[r2SCAN] amorphous InGaZnO4 (cooled at 270 K/ps), O atom (bonded to 2 In and 1 Ga at 1.84 to 2.08 Å), defect-free, quenched sample 7 (remark: such values missed their lab check; a learned potential made the glass): ¹⁷O QCC (C_Q) = 5.36 MHz, asymmetry parameter of the nuclear quadrupole interaction = 0.67
[transition-state theory on r2SCAN+rVV10] clean Ru(0001) surface, reaction HfCp(NMe2)3 → C11H22HfN3* + H* (by C-H scission; HfCp(NMe2)3 = (cyclopentadienyl)tris(dimethylamido)hafnium) at a full inhibitor layer of hexanethiol (bound by HexSH → C6H13S* + ½ H2; 5.7 per nm²), in-plane cell area 1.57 nm², pressure of the gas 10 Pa (remark: not checked against measurements; from a constrained structure, not a true saddle; the inhibitors move aside, over an unknown barrier; with estimated vibrations): Arrhenius parameter Ea for the rate constant from the adsorbed state at 250 °C = 7.10 eV, log10 of the attempt frequency for reaction from the adsorbed state in s⁻¹ at 250 °C = 8.4, log10 of the forward rate constant from the adsorbed state (s⁻¹) at 250 °C = -60.0, log10 of the reactive sticking probability at 250 °C = -75.7
[PBE0-D3(BJ)] the gas-phase reaction In(OEt)3 → In(OEt)2 + OEt: length of the In-O bond to the dissociating ligand before dissociation = 1.979 Å, summed Wiberg-Mayer bond order to the departing ligand = 0.78, compliance-based force constant of the bond that breaks = 288 N/m, q_Bader(leaving ligand) in the reactant = -0.61 e, bond snapping energy (electronic, unrelaxed fragments) = 294 kJ/mol
[HSE06-D3(BJ)//r2SCAN+rVV10] amorphous Ta2O5 film surface with an areal OH density of 4.7/nm², reaction [C2H3O2]* + MoCl5 → Cl* + [C2H3O2]MoCl4* at a full inhibitor layer of acetic acid (bound by AcOH + OH* → C2H3O2* + H2O; 3.9 per nm²), 1.27 nm² supercell (remark: not checked against measurements; in the adsorbed product the ligand only bridges to the surface; one patch of a glass that a learned potential made; other bonds change too; the slab has a lower form): ΔE_rxn (separated reactants → adsorbed products) = -1.66 eV
[B2GP-PLYP-D3(BJ)//ωB97X-D3(BJ)] gaseous TiCl4(SMe2), name: tetrachloro(dimethyl sulfide)titanium (remark: not checked against measurements): IP_vert = 9.69 eV, adiabatic IP (cation fragments into a weakly bound complex) = 8.73 eV, EA_vert = 1.95 eV, adiabatic electron affinity EA_ad = 2.45 eV, negative-ion vertical detachment energy = 2.78 eV
[LDA] Al,Ta-codoped polar orthorhombic ZrO2 (Pca2₁) with 6.25% Al and 6.25% Ta on the cation sites, fully relaxed, one Zr28Al2Ta2O64 special quasirandom structure (SQS), single-domain, x_1 along the long axis and x_3 along P, with P referenced to fluorite (remark: not checked against measurements): second-order elastic constant C44 = 82 GPa, second-order elastic constant C55 = 82 GPa, second-order elastic constant C66 = 118 GPa
[r2SCAN] amorphous oxide with a metal composition of In:Ga:Zn = 3:1:2, O atom (bonded to 1 Ga and 3 Zn; 3.06 Å from the defect) at an O vacancy (charge 0; the missing O was bonded to 1 In, 1 Ga and 2 Zn; nearest metals Ga at 1.7 Å, In at 1.9 Å, Zn at 2.4 Å, Zn at 2.9 Å and Zn at 2.9 Å) (remark: such values missed their lab check; a learned potential made the glass; includes a lasting rearrangement of the glass): ¹⁷O QCC (C_Q) = 3.15 MHz, asymmetry parameter of the nuclear quadrupole interaction = 0.62
[RPBE on rescaled PBEsol geometries] CoSi2, {100}-microfaceted close-packed step (A step) on the (111) surface, C1 (fluorite) structure, non-reconstructed stepped (223) surface, whole Si-Co-Si sandwich outermost, one-layer steps between 15.2 Å terraces, energetically most favourable edge in PBEsol halfway between the chemical potential limits, edge coordination down to 5 at Si, surplus of 1 Si per step period over crystal and terraces (remark: such dipoles came out smaller than the few measured ones): step dipole moment per repeat unit (positive when it reduces the work function) = 0.216 D
[PBE0-D3(BJ)//ωB97X-D3(BJ)] reaction VOF3(g) + e⁻ → VF3⁺(g) + O⁻(g) + e⁻ (remark: not checked against measurements): 0 K thermochemical threshold energy = 14.05 eV
[ωB97M-V//PBE0-D3(BJ)] gas-phase reaction Ru(MeCp)2 → Ru(MeCp) + MeCp (remark: not checked against measurements; unsure, as CCSD(T) disagrees): ΔHr(T = 298 K) = 570.0 kJ/mol
[PBEsol ΔSCF on r2SCAN+rVV10 geometries] bare NiSi(010), in the setting Pnma, whose b is the shortest axis, Cl atom (in Cl3Ta; bonded to Ta, and to Ni of the surface; one of 2 alike) of reacted TaCl5 (split into Cl3Ta (on Ni and Si) and 2 × Cl (on Si)), coverage 0.89 per nm² (remark: not checked against measurements; the thin slab distorts; the surface is metastable, as it has a lower form; other products may be lower): ΔEB(Cl 2p3/2) vs. the mean for inequivalent Ta-bound Cl in TaCl5(g) after adding the work function Φ of the adsorbate-free surface = -1.96 eV
[HSE06] a Si dangling bond (backed by three Si) near the interface of Si2N2O on Si(001), 1.0 Å into the Si from interface 2, total charge +1, reaction: Si-H → bare Si + H in a nearby bond (remark: one path at one site in one model; the products have a lower arrangement; this method missed its lab check): energy of the final state relative to the neutral passivated site alone and a hole at the valence edge of Si = 1.63 eV
[r2SCAN ΔSCF on r2SCAN+rVV10 geometries] clean RuAl(110) slab, Si atom (in C2H6Si; bonded to 2 C, and to 2 Ru of the surface) of reacted SiHMe3 (split into C2H6Si (on Ru), H (on Ru) and CH3 (on Ru)), areal coverage of 1.00 per square nanometer (remark: not checked against measurements; other products may be lower): core-level Si 2p3/2 binding-energy shift (relative to Si bonded to H and 3 C in gaseous SiHMe3, after adding the adsorbate-free surface's work function) = -1.87 eV, initial-state part of the Si 2p3/2 shift (relative to Si bonded to H and 3 C in gaseous SiHMe3, after adding the adsorbate-free surface's work function) = 1.14 eV, final-state (screening) part of the Si 2p3/2 shift (relative to Si bonded to H and 3 C in gaseous SiHMe3, after adding the adsorbate-free surface's work function) = -3.01 eV
[PBEsol at r2SCAN's lattice] β-Si3N4, titanium incorporated on the silicon sublattice adjacent to hydrogen at an interstitial site (Ti_Si–H_i), charge +1, C1 symmetry, local vibrational mode: the highest of 4, mainly a stretch of N-H (remark: rough, as the stretch pulls hard on its neighbours): harmonic vibrational wavenumber = 2236 cm⁻¹
[PBEsol on r2SCAN+rVV10 geometries] a free-standing (001) film of 8 cation layers cut from monoclinic (P21/c) Hf0.5Zr0.5O2, Hf and Zr in alternate planes, with 2 H2O taken up on each face per 27 Å² cell (remark: the same calculation in r2SCAN+rVV10 missed its lab check): surface energy (mean of both faces, relative to the crystal and free H2O at 0 K) = -0.14 J/m², E_ads per H2O on the clean slab (negative if exothermic) = -1.464 eV
[r2SCAN] GaSb in F-43m, perfect dislocation of 60° character, Burgers vector 1/2⟨110⟩, line along ⟨110⟩, glide plane (111), core structure: Ga core: glide set, with a 5/7 ring and a single period; Sb core: glide set, with a 5/7 ring and its core atoms paired along the line, dipole array with cores 21 Å apart (remark: this method missed its lab check): average excess core energy per unit length of the Ga and Sb cores over the most stable r2SCAN structure = 0.020 eV/Å
[r2SCAN+rVV10] gaseous tetrachlorooxomolybdenum (MoOCl4), Cl atom (bonded to Mo; one of 4 alike), isolated molecular species: length of the Cl–Mo bond = 2.29 Å
[r2SCAN ΔSCF on r2SCAN+rVV10 geometries] O/TiN(111) (1 ML in bulk-continuation N sites, 1/3 of the O present as OH), surface Ti atom (bonded to 3 O, and to O of the adsorbate; 0.6 Å above the adsorbate-free surface's top heavy atom) beside intact adsorbed OH, areal coverage of 1.08 per square nanometer (remark: its lab check passed, but had no case like this; an idealized termination; at best metastable, as a reacted form is lower; a bond of the surface opens): binding energy offset of the titanium 2p3/2 photoemission peak from the substrate's own peak = 1.26 eV, initial-state Ti 2p3/2 chemical shift referenced to the substrate signal = 1.45 eV, final-state (screening) contribution to the Ti 2p3/2 binding energy shift from the substrate line = -0.19 eV
[r2SCAN+rVV10//rev-vdW-DF2] PF3 adsorbed on Ir(111) already carrying 5.0 P adatoms per square nanometre, surface cell area 1.61 nm² (remark: the same calculation in rev-vdW-DF2 missed its lab check on clean surfaces; the surface itself rearranges; the layer rearranges into a higher form than its reference, and a lower one may exist): chemisorption or physisorption energy (negative if bound) = -1.88 eV
[PBEsol ΔSCF on r2SCAN geometries] amorphous Al2O3 between TaN(001) electrodes with 4.8 more O per nm², Al atom (bonded to 4 O at 1.74 to 1.82 Å; 3.0 Å into the amorphous Al2O3 from the electrode's outer plane) in a stack (remark: atoms' shifts narrowly missed their lab check; one small model of the interface; the stack has a lower, rebuilt form; the shift's zero is unsure by a few tenths of an eV; the frozen core made Al's shifts 12% off in test molecules): Al 2p BE shift (reference: mean peak position in amorphous Al2O3, 3–5.5 Å from the metal) = 0.18 eV, initial-state Al 2p binding-energy shift, referenced to the average in the a-Al2O3 at 3–5.5 Å from the metal = 0.34 eV, Al 2p binding-energy shift due to final-state effects (reference: average line in amorphous Al2O3, 3 to 5.5 Å from the metal) = -0.16 eV
[RPBE on rescaled r2SCAN geometries] additional C atom in a-WSi2, ensemble average over cells, no zero-point contribution (remark: not checked against measurements; a cell of the glass isn't fully settled; a learned potential made the glass): solution energy at the most stable site (per atom, from diamond) = 0.34 eV
[harmonic transition-state theory on r2SCAN+rVV10//rev-vdW-DF2] the reaction SiBr3CH3* → SiBr3* + CH3* on Si-terminated hexagonal MoSi2(10-11) (remark: the same calculation in rev-vdW-DF2 missed its lab check on barriers): lg(k_fwd/s⁻¹) at 200 °C = -7.3, lg(k_fwd/s⁻¹) at 300 °C = -3.8, lg(k_fwd/s⁻¹) at 400 °C = -1.3, log10 of the reactive sticking coefficient at 300 °C = -16.2
[r2SCAN with HSE06 band edges] AlAs, palladium at an interstitial site (Pd_i) (remark: a lower state may be missing): ZPL position for electron capture by a center of charge +1 = 1.74 eV, relaxation energy for electron capture in charge state +1 = 0.31 eV, full width at half maximum of the emission band at 300 K for electron capture at charge +1 = 0.31 eV
[a collision-limit estimate on ωB97M-V//PBE0-D3(BJ)] gas-phase reaction Fe(dmamp)2 → Fe(dmamp) + dmamp, dmamp: 1-dimethylamino-2-methyl-2-propoxo (remark: not checked against measurements; the functionals disagree widely; a ground state's spin is unsure): log₁₀ of the upper-bound high-pressure-limit rate coefficient in s⁻¹ at 200 °C = -31.0, log₁₀ of the upper-bound high-pressure-limit rate coefficient in s⁻¹ at 300 °C = -21.8, log₁₀ of the upper-bound high-pressure-limit rate coefficient in s⁻¹ at 400 °C = -15.3